DFT results

Task: estimate the optB86b-vdW result for Ru6CuRhAl16 [C2/m] (remark: doubtful: it includes the strain energy of another functional's geometry).
Answer: E_mix (ref. Ru₃CuAl₈ and Ru₃RhAl₈, both Immm) -3.545 meV atom⁻¹